1. ilmenite-type GeMgO3: derived from AFQMC on cohesion (with the RPA's size correction) correlation contribution to the cohesive energy 1.96 eV per atom
2. Au3AlO4 (space group P-1): derived from AFQMC on cohesion (with the RPA's size correction) correlation contribution to the cohesive energy 2.33 eV per atom
3. AsLiMoS (space group R3m, #160): derived from AFQMC on cohesion (with the RPA's size correction) correlation contribution to the cohesive energy 3.31 eV per atom
4. AuGeP (space group Cc): derived from AFQMC on cohesion (with the RPA's size correction) correlation contribution to the cohesive energy 2.32 eV per atom
5. Au3GaO4 (space group P-1, #2): derived from AFQMC on cohesion (with the RPA's size correction) correlation contribution to the cohesive energy 2.30 eV per atom
6. BeMoO4 (space group I-4, #82): derived from AFQMC on cohesion (with the RPA's size correction) correlation contribution to the cohesive energy 2.64 eV per atom
7. AgMoS4Tl (space group I-4, #82): derived from AFQMC on cohesion (with the RPA's size correction) correlation contribution to the cohesive energy 2.55 eV per atom
8. AsGaSe (space group Pm, #6): derived from AFQMC on cohesion (with the RPA's size correction) correlation contribution to the cohesive energy 1.71 eV per atom